{"compound": "initially bare Mo(100), then modified (added N: 7.6 per nm²)", "system": "recoil ejection of N from the surface, kick along the outward normal to the N atom, which has 4 N-Mo bonds to the surface and lies 0.03 Å below the highest atom, 0.79 nm² cell at 0 K", "method": "r²SCAN+rVV10 on r²SCAN geometries", "remark": "the same calculation in r2SCAN missed its lab check on differences between elements' cohesive energies", "energy to remove a neutral N atom to infinity without relaxation [eV]": 7.21}